Calculations on one NH3 molecule in amorphous silicon nitride with 20 at.% incorporated H (SiN:H, simulated as Si44N62H26) with PBE0-D3(BJ) on r2SCAN+rVV10 geometries (remark: not checked against measurements; the glass is a bond-switching model; for the intact gas, which may also react with the glass; in some cells counted from a lower form of the glass) yield a solution energy at the lowest site (from the free gas, negative if bound, median over 5 cells) of -0.83 eV.
With ωB97M-V//ωB97X-D3(BJ), we obtain for the gas-phase dissociative ionization e⁻ + SnMe3(NEt2) → SnMe3 + NEt2⁺ (rearranged) + 2 e⁻ (remark: not checked against measurements) a thermochemical threshold energy at 0 K of 7.80 eV.